alpha-alumina [R-3c], complex formed by a missing oxygen atom and a hydrogen interstitial, charge +1, atom: Al with 5 O at 1.84 to 1.95 Å and 1 H at 1.91 Å, 1.9 Å from the defect by HSE06 ΔSCF on r2SCAN geometries (remark: such values missed their lab check, which had only other elements; the H fills the vacancy) → binding-energy shift of the Al 2p photoemission peak from its position in the defect-free material 0.53 eV
pseudomorphic Al0.25Ga0.75N on GaN(0001), Al atom (bonded to 4 N at 1.89 to 1.91 Å; 3.4 Å from the defect's centre; 4.2 Å into the Al0.25Ga0.75N from the interface at the Ga face (0001) of GaN) at interstitial H (charge +1; 5.4 Å into the Al0.25Ga0.75N from the interface at the Ga face (0001) of GaN) in a stack by HSE06 ΔSCF (remark: atoms' shifts narrowly missed their lab check; one small model of the interface; the alloy is an ordered stand-in; the frozen core made Al's shifts 12% off in test molecules) → defect-induced shift in the Al 2p binding energy of the same atom 0.38 eV
amorphous Al2O3 between TiN(001) electrodes, Al atom (bonded to 6 O at 1.87 to 2.19 Å; 3.9 Å into the amorphous Al2O3 from the electrode's outer plane) in a stack by r2SCAN ΔSCF (remark: atoms' shifts narrowly missed their lab check; one small model of the interface; the stack has a lower, rebuilt form; the shift's zero is unsure by a few tenths of an eV; the frozen core made Al's shifts 12% off in test molecules) → Al 2p core-electron binding energy shift (ΔCEBE), zeroed at the mean for amorphous Al2O3 lying 3 to 5.5 Å from the metal 0.05 eV
Al2O3 on In0.5Ga0.5As(110), Al atom (bonded to 4 O at 1.75 to 1.78 Å; 1.8 Å into the amorphous Al2O3 from the interface) in a stack by r2SCAN ΔSCF on HSE06 geometries (remark: atoms' shifts narrowly missed their lab check; one small model of the interface; the alloy is an ordered stand-in; the frozen core made Al's shifts 12% off in test molecules) → core-level shift (CLS) of Al 2p from its mean binding energy at interior sites of the amorphous Al2O3 -0.08 eV
amorphous Al2O3 on amorphous SiO2, Al atom (bonded to 4 O at 1.76 to 1.91 Å and 1 F at 2.02 Å; bonded to the added F; 2.0 Å into the amorphous Al2O3 from the interface) at an O vacancy with added F (charge +1; 0.3 Å into the amorphous Al2O3 from the interface) in a stack by PBEsol ΔSCF on HSE06 geometries (remark: atoms' shifts narrowly missed their lab check; one small model of the interface; includes a wider rearrangement of the stack; the frozen core made Al's shifts 12% off in test molecules) → defect-induced shift in the Al 2p binding energy of the same atom 1.57 eV, Al 2p ΔBE, initial-state part (with defect minus without, same atom) 1.63 eV, final-state relaxation contribution to the Al 2p BE shift vs. the same atom with no defect -0.06 eV
monoclinic hafnium oxide, complex formed by an aluminum-on-hafnium substitution and a tin-on-hafnium substitution, charge -3, atom: Al with 6 O at 1.84 to 2.17 Å, part of the defect by PBEsol ΔSCF on r2SCAN geometries (remark: such values missed their lab check, which had only other elements) → Al 2p core-level binding energy shift relative to substitutional Al on the Hf site in charge state -1 -0.62 eV
HfO2 on Al2O3 (both amorphous), Al atom (bonded to 5 O at 1.81 to 1.92 Å; 0.5 Å into the amorphous Al2O3 from the interface) in a stack by PBEsol ΔSCF on HSE06 geometries (remark: atoms' shifts narrowly missed their lab check; one small model of the interface; the frozen core made Al's shifts 12% off in test molecules) → core-level shift (CLS) of Al 2p from its mean binding energy at interior sites of the amorphous Al2O3 -0.13 eV, initial-state Al 2p CLS (vs. a-Al2O3 interior average) 0.10 eV, final-state screening component of the Al 2p XPS shift from the mean line in the bulk-like region of the amorphous Al2O3 -0.23 eV
wurtzite aluminum nitride, sodium-on-aluminum substitution, charge -2, atom: Al with 4 N at 1.80 to 1.92 Å, 3.1 Å from the defect by HSE06 ΔSCF on r2SCAN geometries (remark: such values missed their lab check, which had only other elements) → binding-energy shift of the Al 2p photoemission peak from its position in the defect-free material -1.23 eV